surface decomposition of SiBr3Cl* to SiBr3* + Cl* on the Si termination of tetragonal-phase MoSi2(112)
functional: optB88-vdW//rev-vdW-DF2
remark: the same calculation in rev-vdW-DF2 missed its lab check
barrier height from the adsorbed reactant to the transition state: 0.61 eV
E_a,app (from the gas-phase reactant): -0.03 eV

clean Si(001)-2×1, band of the wag of SiH2 bonded to two Ge (one mode per cell) at the reacting site after the step SiH2(g) → SiH2* (at neighbouring atoms of two dimers in one row (bare Ge and bare Ge)), 2.4 nm² cell
functional: PBEsol
remark: the product may have lower forms
ω_harm: 594 cm^-1

reduced-density amorphous InGaZnO4 (ρ = 4.75 g cm⁻³), Zn atom (bonded to 3 O; 3.60 Å from the defect) at an O vacancy holding one H (charge -1; as H on metal; the missing O was bonded to 2 In and 1 Zn; nearest metals In at 1.4 Å, In at 2.4 Å, Zn at 2.6 Å, Ga at 3.1 Å and In at 3.7 Å)
functional: HSE06 on r²SCAN geometries
remark: such values missed their lab check; a learned potential made the glass; metals trap two of the electrons, and in HSE06 such forms are almost never as stable as charge +1
⁶⁷Zn quadrupolar coupling constant C_Q: 48.0 MHz

the gas-phase ion-pair formation e⁻ + C3F8 → n-C3F7⁺ + F⁻ + e⁻, parent molecule: octafluoropropane
functional: ωB97M-V//ωB97X-D3(BJ)
remark: not checked against measurements
0 K thermochemical threshold energy: 11.03 eV

a-SiC:H (42 at.% H, Si40C44H60), reaction Si-C + H2 → Si-H + H-C of one molecule with one Si-C bond, min. found across such bonds
functional: rev-vdW-DF2 on r²SCAN+rVV10 geometries
remark: the same calculation in r2SCAN+rVV10 missed its lab check on reaction energies; the glass is a bond-switching model
overall reaction energy from the free gas molecule and guest-free glass to the product (negative if downhill): -0.65 eV

a-InZnO (In:Zn = 1:2), Zn atom (neighbours O at 1.95, 2.00, 2.04 and 2.10 Å; nearest metal Zn at 2.79 Å; 2.59 Å from the defect) at interstitial H (charge +1; as a hydroxyl; nearest metals Zn at 2.4 Å, Zn at 2.6 Å, Zn at 2.6 Å, Zn at 2.6 Å and Zn at 2.7 Å)
functional: r2SCAN
remark: not checked against measurements; a learned potential made the glass; the structure isn't a minimum in HSE06; without the cell's charged background, about 0.2 eV higher per unit of positive charge; with the core hole its sign may differ
initial-state Zn 1s binding energy relative to the average for zinc in the defect-free film: 0.49 eV
ΔE_B(Zn 1s, initial state) with respect to the same site in the defect-free cell: 0.22 eV

bare Mo(110), MoCl5 adsorbed on a full inhibitor layer of 1-hexyne (bound by BuCCH → C6H9* + ½ H2; 5.9 per nm²), 1.54 nm² cell
functional: transition-state theory on rev-vdW-DF2//r²SCAN+rVV10
remark: not checked against measurements; the adsorbed precursor is ionized, so this holds only at about one per cell; with estimated vibrations
Arrhenius E_des for intact molecular desorption at 400 °C: 0.77 eV
log10 of the rate constant for non-dissociative desorption in s⁻¹ at 250 °C: 9.4
log10 of the rate constant for non-dissociative desorption in s⁻¹ at 400 °C: 11.1
log10 of the rate constant for non-dissociative desorption in s⁻¹ at 550 °C: 12.1

the reaction Ir(cod)Cp(g) + 1/4 CH3OH(g) → Ir(s) + cod(g) + CpH(g) + 1/4 CO(g), cod: 1,5-cyclooctadiene
functional: RPBE//rev-vdW-DF2
remark: this method missed its lab check, putting depositions too far uphill
electronic energy of reaction: -0.03 eV
Δ_rG at 200 °C, p_i = 1 bar for every gas: -1.01 eV
Δ_rG at 300 °C, p_i = 1 bar for every gas: -1.20 eV
Δ_rG at 400 °C, p_i = 1 bar for every gas: -1.39 eV

loss of one CH3C(CH2)CH3 ligand from Ti(CH3C(CH2)CH3)F3* to form TiF3* and CH3C(CH2)CH3* on aluminum-terminated Al3Ti(110)
functional: harmonic transition-state theory on optB88-vdW//rev-vdW-DF2
remark: the same calculation in rev-vdW-DF2 missed its lab check on barriers; no saddle was found on the path
log10 of the rate constant of the forward reaction in s⁻¹ at 200 °C: 8.9
log10 of the rate constant of the forward reaction in s⁻¹ at 300 °C: 10.3
log10 of the rate constant of the forward reaction in s⁻¹ at 400 °C: 11.3
log10(k_rev/s⁻¹) at 300 °C, per site at unit coverages: 12.0

gas-phase reaction MoF4Cl → MoF3Cl + F
functional: a collision-limit estimate on CCSD(T)//PBE0-D3(BJ)
remark: not checked against measurements
log10(k∞,max/s⁻¹) at 200 °C: -23.4
log10(k∞,max/s⁻¹) at 300 °C: -16.3
log10(k∞,max/s⁻¹) at 400 °C: -11.3

fluorinated α-Al2O3(0001), with 15.3 bridging F per nm², recoil ejection of O from the surface, kick along the outward normal to the O atom, which has 4 O-Al bonds to the surface and lies 2.07 Å below the highest atom, 1.37 nm² cell at 0 K, one trajectory after a recoil of 23.24 eV
functional: r²SCAN molecular dynamics
pull-back force on O at 58.33 fs: 0.06 eV/Å
pull-back force on O at 73.47 fs: 0.12 eV/Å
pull-back force on O at 91.91 fs: 0.05 eV/Å
pull-back force on O at 106.66 fs: 0.08 eV/Å

tetragonal (P42/nmc) ZrO2 with Sr on 6.25% of the cation sites and compensating vacancies on 3.12% of the O sites, clamped to the polar phase's (001) plane at -2% biaxial strain, in its own lowest orientation, one quasi-random Zr30Sr2O62 cell
functional: r²SCAN+rVV10
remark: this method missed its lab check
mean static dielectric constant at fixed strain: 38.7
clamped out-of-plane static dielectric constant with the c axis lying in the film plane: 52.1
minimum principal static dielectric constant (clamped, constant strain): 22.6
intermediate principal static dielectric constant at constant strain: 35.8
largest principal static relative permittivity ε^S: 57.6

cell of 16 MgO formula units in the NaCl structure with 1 Be substituting for Mg, (111) film at -1% biaxial strain, space group Cm, pseudocubic axes a ≤ b ≤ c, single domain at 0 K and fixed strain
functional: PBEsol
remark: not checked against measurements; r2SCAN+rVV10 misses the rise in permittivity seen in real (Be,Mg)O films
effective dielectric constant perpendicular to the film plane over a ±1 MV/cm field range: 10.8
out-of-plane ΔP at 1 MV/cm (stiffer polarity): 0.87 μC cm⁻²
out-of-plane energy storage density at 1 MV/cm (stiffer polarity): 0.43 J/cm³

the reaction SiH3N(C(CH3)(NCH(CH3)2))(CH(CH3)2)* → iPr-amd* + SiH3* on Si-terminated CoSi2(111), iPr-amd: N,N'-diisopropylacetamidinate
functional: optB88-vdW//rev-vdW-DF2
remark: the same calculation in rev-vdW-DF2 missed its lab check
barrier height from the adsorbed reactant to the transition state: 0.79 eV
E_a,app (from the gas-phase reactant): -0.31 eV

the gas-phase dissociative ionization e⁻ + GeMe3(OPh) → GeMe3 + OPh⁺ + 2 e⁻
functional: PBE0-D3(BJ)//ωB97X-D3(BJ)
remark: not checked against measurements
0 K thermochemical threshold energy: 11.93 eV

Ag2Sr (Imma, orthorhombic), r2SCAN-optimized geometry with lattice parameters a < b < c
functional: LAK
specific Sharvin conductance, (111) plane: 0.421 ×10¹⁵ S/m²